Calculated properties

Compound & Case & Theory & Remark & Result \\
\hline
amorphous HfO2 with 6.7 OH per nm² & reaction [C6H5N]H* + Hf(NMe2)4 → [C6H5N]Hf(NMe2)3* + HNMe2 (Hf(NMe2)4 = tetrakis(dimethylamido)hafnium) at a full inhibitor layer of aniline (bound by aniline + OH* → C6H6N* + H2O; 4.2 per nm²), less one molecule per cell,, 1.19 nm² cell & r²SCAN+rVV10 & not checked against measurements; one patch of a glass that a learned potential made & transition-state level, with the zero of energy at the separated reactants 0.45 eV; ΔE‡ (from the adsorbed state) 1.38 eV; energy change of reaction from isolated reactants to adsorbed products -0.03 eV; reaction energy including product desorption, relative to the separated reactants -0.10 eV \\
a-SiO$_{2}$ with an OH site density of 4.1 sites/nm² & reaction Ru(chd)(CO)3 → Ru(chd)(CO)2* + CO (Ru(chd)(CO)3 = tricarbonyl(1,3-cyclohexadiene)ruthenium) at a full inhibitor layer of trimethoxy(propyl)silane (bound by Si(nPr)(OMe)3 + H* → SiC5H13O2* + CH4O; 2.8 per nm²), 1.45 nm² periodic slab model & HSE06-D3(BJ)//r²SCAN+rVV10 & not checked against measurements; from a constrained structure, not a true saddle; one patch of a glass that a learned potential made; the slab has a lower form & transition-state level, with the zero of energy at the separated reactants 3.82 eV; ΔE‡ (from the adsorbed state) 4.42 eV; change in transition-state energy due to the inhibitor (inhibited − uninhibited, most favorable site on each) 3.03 eV \\
pristine W(110) & reaction Hf(OtBu)4 → Hf(OtBu)3* + OtBu* (Hf(OtBu)4 = tetrakis(tert-butoxo)hafnium) at a full inhibitor layer of butanal (bound by butanal → C4H7O* + ½ H2; 4.0 per nm²), less one molecule per cell,, 1.48 nm² periodic slab model & optB88-vdW//r²SCAN+rVV10 & not checked against measurements; from a constrained structure, not a true saddle & transition-state level, with the zero of energy at the separated reactants 1.82 eV; ΔE‡ (from the adsorbed state) 3.27 eV; change in transition-state energy due to the inhibitor (inhibited − uninhibited, most favorable site on each) 4.24 eV \\
bare Ru(0001) & reaction Hf(OtBu)4 → C16H35HfO4* + H* (by C-H scission; Hf(OtBu)4 = tetrakis(tert-butoxo)hafnium) at a full inhibitor layer of ethanol (bound by EtOH → C2H5O* + ½ H2; 5.7 per nm²), less one molecule per cell,, 1.57 nm² cell & rev-vdW-DF2//r²SCAN+rVV10 & not checked against measurements; an unconfirmed saddle; the inhibitors move aside, over an unknown barrier & transition-state level, with the zero of energy at the separated reactants 0.61 eV; ΔE‡ (from the adsorbed state) 1.36 eV; change in transition-state energy due to the inhibitor (inhibited − uninhibited, most favorable site on each) 2.15 eV \\